{"formula": "IrK₂O₄", "sg": "C2/m", "case": "V_Ir⁰ center, 28 atoms per supercell", "xc": "DFT-r2SCAN", "mean outward shift of the defect site's first shell of neighbours [Å]": 0.323, "largest shift of a host atom [Å]": 0.410}
{"formula": "W₂TaHfSi₂", "sg": "Fmm2", "case": "V_Hf⁰ center, 36 atoms per supercell", "xc": "DFT-r2SCAN", "mean outward shift of the defect site's first shell of neighbours [Å]": -0.047, "largest shift of a host atom [Å]": 0.326}
{"formula": "In2GaP2As", "sg": "Pm", "case": "neutral In vacancy (site 1 of 4), 24-atom cell", "xc": "DFT-r2SCAN", "mean outward shift of the defect site's first shell of neighbours [Å]": -0.107, "largest shift of a host atom [Å]": 0.265}
{"formula": "Al₃GaLa", "sg": "I4mm", "case": "V_Al⁰ center (5-fold site), 45 atoms per supercell", "xc": "DFT-r2SCAN", "mean outward shift of the defect site's first shell of neighbours [Å]": -0.178, "largest shift of a host atom [Å]": 0.186}
{"formula": "Sc₃Ge₂", "sg": "R3̄", "case": "V_Sc⁰ center (13-fold site), 30 atoms per supercell", "xc": "DFT-r2SCAN", "mean outward shift of the defect site's first shell of neighbours [Å]": -0.061, "largest shift of a host atom [Å]": 0.557}
{"formula": "Zn₂AgSr₃Ba₃", "sg": "P31m", "case": "Sr_Ba⁰ center, 27 atoms per supercell", "xc": "DFT-r2SCAN", "mean outward shift of the defect site's first shell of neighbours [Å]": -0.064, "largest shift of a host atom [Å]": 0.168}
{"formula": "In7P6As", "sg": "P1", "case": "neutral As-on-P antisite (site 1 of 6), 28-atom cell", "xc": "DFT-PBEsol", "mean outward shift of the defect site's first shell of neighbours [Å]": 0.061, "largest shift of a host atom [Å]": 0.067}
{"formula": "ZrHf₃Sb₂As₂", "sg": "P3m1", "case": "V_Hf⁰ center (site 3 of 3), 32 atoms per supercell", "xc": "DFT-r2SCAN", "mean outward shift of the defect site's first shell of neighbours [Å]": -0.070, "largest shift of a host atom [Å]": 0.084}
{"formula": "MoTaS₃Se", "sg": "P3̄m1", "case": "V_Se⁰ center, 36 atoms per supercell", "xc": "r2SCAN+rVV10", "mean outward shift of the defect site's first shell of neighbours [Å]": 0.178, "largest shift of a host atom [Å]": 0.487}
{"formula": "ordered Sn₀.₁₈₇₅Ge₀.₈₁₂₅", "sg": "Cm", "case": "V_Ge⁰ center (site 7 of 13), 48 atoms per supercell", "xc": "DFT-r2SCAN", "remark": "doubtful: a label or description may not fit the structure that was computed", "mean outward shift of the defect site's first shell of neighbours [Å]": -0.572}
{"formula": "Al₂TaTi₅C₄", "sg": "P3̄m1", "case": "V_Ti⁰ center (site 3 of 3), 48 atoms per supercell", "xc": "DFT-r2SCAN", "mean outward shift of the defect site's first shell of neighbours [Å]": 0.093, "largest shift of a host atom [Å]": 0.094}
{"formula": "BaTi4O6", "sg": "P4/mmm", "case": "neutral O vacancy (4-fold site), 33-atom cell", "xc": "DFT-r2SCAN", "mean outward shift of the defect site's first shell of neighbours [Å]": 0.005, "largest shift of a host atom [Å]": 0.037}
{"formula": "InIrHf", "sg": "P6̄2m", "case": "Ir_In⁰ center, 27 atoms per supercell", "xc": "DFT-r2SCAN", "mean outward shift of the defect site's first shell of neighbours [Å]": -0.046, "largest shift of a host atom [Å]": 0.176}
{"formula": "GeSi3", "sg": "Pmm2", "case": "neutral Ge-on-Si antisite (next to 1 Ge and 3 Si), 32-atom cell", "xc": "DFT-r2SCAN", "mean outward shift of the defect site's first shell of neighbours [Å]": 0.037, "largest shift of a host atom [Å]": 0.037}
{"formula": "Fe₆BSi₂", "sg": "P31m", "case": "V_Si⁰ center, 27 atoms per supercell", "xc": "DFT-r2SCAN", "mean outward shift of the defect site's first shell of neighbours [Å]": -0.002, "largest shift of a host atom [Å]": 0.148}
{"formula": "W₃V₄", "sg": "I4/mmm", "case": "v_V⁰ center (site 2 of 2), 35 atoms per supercell", "xc": "DFT-r2SCAN", "mean outward shift of the defect site's first shell of neighbours [Å]": -0.071, "largest shift of a host atom [Å]": 0.085}
{"formula": "Sc₂NS", "sg": "P6₃/mmc", "case": "V_N⁰ center, 32 atoms per supercell", "xc": "DFT-r2SCAN", "mean outward shift of the defect site's first shell of neighbours [Å]": 0.088, "largest shift of a host atom [Å]": 0.089}
{"formula": "BiInSc₄O", "sg": "P2₁/m", "case": "V_O⁰ center, 28 atoms per supercell", "xc": "DFT-r2SCAN", "mean outward shift of the defect site's first shell of neighbours [Å]": -0.003, "largest shift of a host atom [Å]": 0.082}
{"formula": "Mg₄SrGe₃", "sg": "P4/mmm", "case": "V_Ge⁰ center (5-fold site), 32 atoms per supercell", "xc": "DFT-r2SCAN", "mean outward shift of the defect site's first shell of neighbours [Å]": -0.052, "largest shift of a host atom [Å]": 0.157}
{"formula": "GaIn₅Sb₆", "sg": "P2", "case": "Ga_In⁰ center (site 3 of 3), 24 atoms per supercell", "xc": "DFT-r2SCAN", "mean outward shift of the defect site's first shell of neighbours [Å]": -0.119, "largest shift of a host atom [Å]": 0.122}
{"formula": "In₇NP₃As₃", "sg": "Imm2", "case": "V_In⁰ center (site 6 of 7), 28 atoms per supercell", "xc": "DFT-PBEsol", "mean outward shift of the defect site's first shell of neighbours [Å]": -0.012, "largest shift of a host atom [Å]": 0.340}
{"formula": "AgAuZr₂", "sg": "P4mm", "case": "Zr_Au⁰ center, 32 atoms per supercell", "xc": "DFT-r2SCAN", "remark": "doubtful: the result may have an error that comes from the set-up or the analysis", "mean outward shift of the defect site's first shell of neighbours [Å]": 0.019}
{"formula": "FeMoV₆", "sg": "Pm3̄", "case": "v_Mo⁰ center, 32 atoms per supercell", "xc": "DFT-r2SCAN", "mean outward shift of the defect site's first shell of neighbours [Å]": -0.018, "largest shift of a host atom [Å]": 0.043}
{"formula": "MnFe6Ga", "sg": "P-6m2", "case": "neutral Fe vacancy (site 1 of 2), 24-atom cell", "xc": "DFT-PBEsol", "remark": "doubtful", "mean outward shift of the defect site's first shell of neighbours [Å]": -0.018, "largest shift of a host atom [Å]": 0.121}